Simulation summary

RuSn2 (I4/mcm, no. 140) by PBEsol+DMFT => largest screened d-shell local moment in the paramagnetic phase 0.119 Bohr magnetons, largest unscreened (instantaneous) d-shell local moment 1.457 Bohr magnetons, m*/m_band 1.134
trigonal LiNbO3, +2% biaxial strain in the (0001) plane by PBEsol+DMFT => largest screened d-shell local moment in the paramagnetic phase 0.000 Bohr magnetons, largest unscreened (instantaneous) d-shell local moment 1.359 Bohr magnetons